DFT results

The reaction MoO2(acac)* + H2 → (MoO2(acac)·H2)* (with its H-H bond parted) on amorphous WO3 with 4.1 OH per nm² (a model of tungsten's native oxide), carrying the product of MoO2(acac)2 → MoO2(acac)* + acac* (1.46 nm² supercell, gas pressure 10 Pa) was studied in transition-state theory on optB88-vdW//r2SCAN+rVV10 (remark: not checked against measurements; a spin crossing wasn't calculated; one patch of a glass that a learned potential made; the path was followed in a higher electronic state; the precursor's own reaction is doubtful; with estimated vibrations), where its log10 of the surface reaction rate constant relative to the adsorbed state, k in s⁻¹, T = 250 °C equals -5.8. The reaction [C4H9S]* + HfCl4 → Cl* + [C4H9S]HfCl3* at a full inhibitor layer of butanethiol (bound by BuSH → C4H9S* + ½ H2; 5.7 per nm²), less one molecule per cell, on 0.25 ML O(hcp)/Ru(0001) in the (2×2) phase (1.76 nm² supercell, gas pressure 10 Pa) was studied in transition-state theory on optB88-vdW//r2SCAN+rVV10 (remark: not checked against measurements; from a constrained structure, not a true saddle; the reference layer relaxed to a lower form; the top may be a constrained point on the way into the layer; with estimated vibrations), where its log10 of the surface reaction rate constant relative to the adsorbed state, k in s⁻¹, T = 250 °C equals -7.7.